Crystal  Case  Method  Remark  Total spin magnetisation in charge state 0 [Bohr magnetons]  d_min of the H atom (bond to Si, q = 0) [Å]  net atomic charge on the H atom from IAO population analysis, charge state 0 [e]  Hirshfeld spin population of the most spin-polarized atom, La, charge state 0 [Bohr magnetons]
an O vacancy with added H near the interface of amorphous La2O3 on amorphous SiO2  0.3 Å into the amorphous SiO2 from interface 1  HSE  one site in one model  1  1.495  -0.24  0.31